With HSE06, we obtain for hexagonal Al$_{4}$SiC$_{4}$ [P6$_{3}$mc, no. 186] a HSE06 lattice thermal conductivity in the a direction at 300 K from the phonon BTE of 34.97 W/m-K, a lattice thermal conductivity along the b axis at 300 K from the Boltzmann transport equation with HSE06 of 34.97 W/m-K, a lattice thermal conductivity along the c axis at 300 K (BTE, HSE06) of 21.69 W/m-K, a thermal-conductivity-weighted median phonon mean free path at 300 K from HSE06 BTE calculations of 50.6 nm, an average lattice thermal conductivity without isotope scattering at 300 K from the Boltzmann transport equation using HSE06 of 30.87 W/m-K and a four-phonon scattering fraction for heat-carrying phonons at 300 K (BTE, HSE06) of 3.2 %. Calculations on trigonal MgCd$_{2}$O$_{3}$ [P$\bar{3}$m1, no. 164] (carriers: holes) with HSE06 with spin-orbit coupling where it matters, at 300 K yield a m*$_{DOS}$,h (HSE06) of 7.29 m_0. With Boltzmann equation in PBEsol, we obtain for tetragonal InAlSb$_{2}$ [P$\bar{4}$m2, no. 115] (temperature: 300) an average lattice thermal conductivity at 300 K from the Boltzmann transport equation (PBEsol) of 13.15 W/m-K, a smallest principal value of the PBEsol BTE lattice thermal conductivity tensor at 300 K of 11.57 W/m-K, a ratio of highest to lowest directional lattice thermal conductivity at 300 K from the Boltzmann transport equation with PBEsol of 1.20, a phonon ⟨Γ/ω⟩ at 300 K (PBEsol, BTE) of 0.72 % and a fraction of lattice thermal conductivity due to wave-like tunneling at 300 K from the Boltzmann transport equation with PBEsol of 0.26 %. With r²SCAN+rVV10, we obtain for the (1 0 $\bar{1}$) surface of monoclinic Bi$_{3}$Te$_{2}$Se$_{2}$ [C2/m, no. 12] an E$_{surf}$ of 0.3 J m-2.